Ag2CdSiS4 (space group Pmn21) / r²SCAN / elastic stiffness C44 13.3 GPa / elastic stiffness C55 15.6 GPa / elastic stiffness C66 13.7 GPa